DFT results

Formula & Space group & Functional & Bulk resistivity at room temperature [micro-ohm cm] \\
\hline
hexagonal La$_2$Ni$_2$GeP & #187 & r²SCAN & 50 \\